Simulation summary

When C on Si's site near the interface of SiO2 on 4H-SiC(1-100) (2.0 Å into the 4H-SiC from interface 1, at a site bonded to 4 C) is calculated with HISS (remark: one site in one model; one charge is only metastable; includes a wider rearrangement of the stack; the same calculation in HSE06 missed its lab check), the transition level above valence band of 4H-SiC (+2/+1) is -0.91 eV.